H/Ru(0001) (1 ML, fcc hollow), C atom (in a molecule with no bond to the surface; bonded to 3 H and C; one of 3 alike) of intact adsorbed AlEt3, at a coverage of 0.99/nm² by PBEsol ΔSCF on r²SCAN+rVV10 geometries (remark: not checked against measurements) -> core-level C 1s binding-energy shift (relative to C bonded to 3 H and C in gaseous AlEt3, after adding the adsorbate-free surface's work function) -1.57 eV
SiO2 on the {0001} faces of 4H-SiC (structural model 4), C atom (bonded to 3 Si at 1.88 to 1.90 Å and 1 P at 1.89 Å; bonded to the added P; 1.3 Å into the 4H-SiC from the interface at the Si face (0001) of 4H-SiC) at a C dangling bond (backed by three C, a C on a Si site of the top layer) with P in place of the C (charge 0; 0.6 Å into the 4H-SiC from the interface at the Si face (0001) of 4H-SiC) in a stack by PBEsol ΔSCF on HSE06 geometries (remark: atoms' shifts narrowly missed their lab check; one small model of the interface) -> C 1s binding energy shift with respect to the average in the interior of defect-free 4H-SiC 0.32 eV, initial-state (IS) core-level shift ΔE_IS of C 1s, with the mean binding energy inside defect-free 4H-SiC taken as zero 0.28 eV, screening contribution to the C 1s binding-energy shift, referenced to the average peak position inside the 4H-SiC without the defect 0.04 eV
hydroxylated monoclinic HfO2(-111), with 2.3 terminal OH, 2.3 bridging OH and 2.3 H2O per nm², C atom (in C4H12NSi; bonded to 2 H, N and C; C-N 1.50 Å, C-C 1.53 Å) of the adsorbed product of the step O-H* + SiH2(NEt2)2 → O-SiH2(NEt2)* + HNEt2, coverage 0.76 per nm² by r²SCAN ΔSCF on r²SCAN+rVV10 geometries (remark: not checked against measurements; the product may have lower forms) -> C 1s binding energy shift relative to the C bonded to 2 H, N and C in SiH2(NEt2)2 vapor -0.94 eV, initial-state part of the C 1s shift (relative to C bonded to 2 H, N and C in gaseous SiH2(NEt2)2) 0.21 eV, final-state (screening) part of the C 1s shift (relative to C bonded to 2 H, N and C in gaseous SiH2(NEt2)2) -1.15 eV
(101)-oriented α-cristobalite SiO2 with a single-silanol surface concentration of 4.9 × 10¹⁴ cm⁻², C atom (in C6H20HfLaN3O2; bonded to 3 H and N; one of 5 alike) of the adsorbed product of the step La-O-H* + Hf(NMe2)4 → La-O-Hf(NMe2)3* + HNMe2 (earlier: LaCp3 binds at O-H and loses Cp as CpH, then H2O replaces the grafted group's Cp with OH, releasing CpH (twice)), at a coverage of 0.61/nm² by PBEsol ΔSCF on r²SCAN+rVV10 geometries (remark: not checked against measurements; the product may have lower forms) -> core-level shift of C 1s, referenced to C bonded to 3 H and N in isolated Hf(NMe2)4, mean of 8 such atoms 0.16 eV
ZrO2(-111) (monoclinic, hydroxylated, bridging OH at 4.5 nm⁻²), C atom (bonded to H, C and N; 2.9 Å above the adsorbate-free surface's top heavy atom) of intact adsorbed imidazole, at a coverage of 0.75/nm² by HSE06 ΔSCF on r²SCAN+rVV10 geometries (remark: not checked against measurements) -> core-level C 1s binding-energy shift (relative to C bonded to H, C and N in gaseous imidazole, 1.37 and 1.37 Å from its heavy neighbours) -0.19 eV
4H-silicon carbide (space group P6_3mc, hexagonal), complex formed by Si-site Al and C-site P, 4H polytype, charge 0, on the C site with 4 Si at 1.89 Å and the Si site with 4 C at 1.88 to 1.89 Å, atom: C with 3 Si at 1.85 Å and 1 Al at 1.94 Å, 1.9 Å from the defect by HSE06 ΔSCF on r²SCAN geometries (remark: such values missed their lab check) -> carbon 1s core-electron binding energy minus its value at the same site in the defect-free lattice -0.68 eV, C 1s core-level binding energy shift relative to the average over C sites in the perfect crystal -0.70 eV
Si(100)-(2×1) with one OH and one H coadsorbed on each dimer in a non-alternating arrangement along the row, C atom (in a molecule with no bond to the surface; bonded to 2 H, N and C) of intact adsorbed BuNH2, at a coverage of 0.85/nm² by PBEsol ΔSCF on r²SCAN+rVV10 geometries (remark: not checked against measurements; the surface is metastable, as it has a lower form) -> core-level C 1s binding-energy shift (relative to C bonded to 2 H, N and C in gaseous BuNH2) -0.89 eV
amorphous Si3N4 (NH2: 4.3 nm⁻², NH: 4.3 nm⁻²), C atom (bonded to 3 H and N; C-N 1.46 Å) of intact adsorbed Zr(NMe2)4, at a coverage of 0.86/nm² by PBEsol ΔSCF on r²SCAN+rVV10 geometries (remark: not checked against measurements; one small patch, and a learned potential made the glass; the surface is metastable, as it has a lower form; partly dissociated, with a bond stretched by over 18%; a bond of the surface opens) -> ΔE_B(C 1s) referenced to the mean of 8 C atoms bonded to 3 H and N in gas-phase TDMAZ -1.83 eV
a-Al2O3 (7.2 OH/nm²), C atom (bonded to 3 H and C; one of 3 alike) of intact adsorbed tBuCOOH, at a coverage of 0.90/nm² by r²SCAN ΔSCF on r²SCAN+rVV10 geometries (remark: not checked against measurements; one small patch, and a learned potential made the glass; the surface is metastable, as it has a lower form) -> core-level C 1s binding-energy shift (relative to C bonded to 3 H and C in gaseous tBuCOOH, a mean over 3 such atoms) -0.19 eV, initial-state part of the C 1s shift (relative to C bonded to 3 H and C in gaseous tBuCOOH, a mean over 3 such atoms) 0.54 eV, final-state (screening) part of the C 1s shift (relative to C bonded to 3 H and C in gaseous tBuCOOH, a mean over 3 such atoms) -0.73 eV
(100)-oriented Si0.5Ge0.5 with a bare surface (tilted dimers, p(2×2) superstructure), C atom (in CH3; bonded to 3 H, and to Si of the surface) of reacted GaMe3 (split into C2H6Ga (on Ge) and CH3 (on Si)), at a coverage of 0.82/nm² by HSE06 ΔSCF on r²SCAN+rVV10 geometries (remark: not checked against measurements; one random arrangement of the alloy; other products may be lower) -> ΔBE(C 1s) vs. C bonded to 3 H and Ga in GaMe3(g) -0.81 eV